DFT results

* orthorhombic Ca2PtO4 (Cmmm, no. 65), point defect V_{O}⁰ (4-fold site), 28-site supercell: DFT (r2SCAN) largest displacement of a host atom 0.085 Å
* VPt6Pd (P4/mmm), neutral O interstitial, 32-atom cell: DFT (r2SCAN) largest displacement of a host atom 0.195 Å
* orthorhombic In2AlN2As (Imm2, no. 44), point defect V_{Al}⁰, 30-site supercell: DFT (r2SCAN) largest displacement of a host atom 1.251 Å
* trigonal Zn4SeTe3 (P3m1, no. 156), point defect Zn_{i}⁰, 32-site supercell: DFT (r2SCAN) largest displacement of a host atom 0.188 Å
* orthorhombic Nb3AlC (Cmcm, no. 63), point defect V_{Nb}⁰ (15-fold site), 30-site supercell: DFT (r2SCAN) largest displacement of a host atom 0.243 Å
* orthorhombic Hf2Ga2Al (Fdd2, no. 43), point defect N_{i}⁰, 30-site supercell: DFT (r2SCAN) largest displacement of a host atom 0.257 Å
* monoclinic ZrPtSi2 (P2_1/m, no. 11), point defect Si_{i}⁰, 32-site supercell: DFT (r2SCAN) largest displacement of a host atom 0.817 Å
* Ga3BAs4 (P3m1), neutral H interstitial, 32-atom cell: DFT (r2SCAN) largest displacement of a host atom 0.535 Å
* Y3InN2 (P63/mmc), neutral Y interstitial, 36-atom cell: DFT (r2SCAN) largest displacement of a host atom 0.811 Å
* Zr6IrSb2 (P31m), neutral Sb-on-Zr antisite (14-fold site), 27-atom cell: DFT (r2SCAN) largest displacement of a host atom 0.190 Å
* Y5Ni2Te (Fmmm), neutral O interstitial, 32-atom cell: DFT (r2SCAN) largest displacement of a host atom 0.216 Å
* tetragonal Ti3GeO8 (P-4m2, no. 115), point defect O_{i}⁰, 48-site supercell: DFT (r2SCAN) largest displacement of a host atom 0.712 Å
* tetragonal Co9Se8 (I4/mmm, no. 139), point defect Co_{i}⁰, 34-site supercell: DFT (PBEsol) largest displacement of a host atom 0.172 Å
* hexagonal Hf4InC2As (P-6m2, no. 187), point defect In_{i}⁰, 32-site supercell: DFT (r2SCAN) largest displacement of a host atom 0.958 Å
* monoclinic La3Ru2Sn7 (P2/m, no. 10), point defect La_{i}⁰, 24-site supercell: DFT (PBEsol) largest displacement of a host atom 1.357 Å
* Mg3Pb3S4Se2 (C2), neutral Se-on-S antisite (3-fold site), 36-atom cell: DFT (r2SCAN) largest displacement of a host atom 0.323 Å
* monoclinic Zr8C3N2 (C2/m, no. 12), point defect C_{i}⁰, 26-site supercell: DFT (r2SCAN) largest displacement of a host atom 0.097 Å
* tetragonal Cs3NbO8 (I-42m, no. 121), point defect F_{i}⁰, 24-site supercell: DFT (r2SCAN) largest displacement of a host atom 1.909 Å
* triclinic HgSnS (P-1, no. 2), point defect S_{i}⁰, 36-site supercell: DFT (PBEsol) largest displacement of a host atom 2.222 Å
* La2Pd6BSn (C2/m), neutral La interstitial, 30-atom cell: DFT (r2SCAN) largest displacement of a host atom 2.107 Å
* rhombohedral Zn2Ga3Al6 (R-3m, no. 166), point defect Ga_{Zn}⁰, 44-site supercell: DFT (r2SCAN) largest displacement of a host atom 0.035 Å
* Nb2RuSi2 (C2/m), neutral H interstitial, 30-atom cell: DFT (r2SCAN) largest displacement of a host atom 0.053 Å
* TiSiC2 (P-4m2), neutral Li interstitial, 32-atom cell: DFT (r2SCAN) largest displacement of a host atom 0.100 Å
* cubic Zr7In (Fm-3m, no. 225), point defect H_{i}⁰, 32-site supercell: DFT (r2SCAN) largest displacement of a host atom 0.017 Å
* rhombohedral MgHfO3 (magnesium hafnate) (R-3, no. 148), point defect Xe_{i}⁰, 70-site supercell: DFT (r2SCAN) largest displacement of a host atom 1.193 Å
* tetragonal Sr2RuPt3Ge4 (P-4m2, no. 115), point defect Pt_{i}⁰, 30-site supercell: DFT (r2SCAN) largest displacement of a host atom 2.017 Å
* Cd3AsCl2Br (Pm), neutral Cl interstitial, 28-atom cell: DFT (r2SCAN) largest displacement of a host atom 2.499 Å
* Pb3Sn2SSe4 (I4/mmm), neutral Se-on-Pb antisite (next to 6 Se), 30-atom cell: DFT (r2SCAN) (remark: doubtful: the cells may differ in a second way, such as a distortion that only some of them made, so their differences needn't come from the stated change) largest displacement of a host atom 0.368 Å
* trigonal Ti6CO2 (P-31m, no. 162), point defect C_{i}⁰, 27-site supercell: DFT (r2SCAN) largest displacement of a host atom 3.689 Å
* BeP2 (P21/c), neutral H interstitial, 24-atom cell: DFT (r2SCAN) largest displacement of a host atom 0.488 Å
* tetragonal ThAsS (P4/nmm, no. 129), point defect C_{i}⁰, 24-site supercell: DFT (r2SCAN) largest displacement of a host atom 0.426 Å
* tetragonal Y3ScIr4 (P4/mmm, no. 123), point defect O_{i}⁰, 32-site supercell: DFT (r2SCAN) largest displacement of a host atom 0.363 Å